First-principles data

r2SCAN+D4 gives hcp Tm (remark: 4f moments left out) a spin moment of Tm of 0.34 μB. When it is measured, the ordered moment is 7 μB (hexagonal, for Tm, neutron diffraction).
PBEsol predicts that rock-salt TmTe (Fm-3m) (4f electrons in the valence) has a spin moment of Tm of 1.16 μB.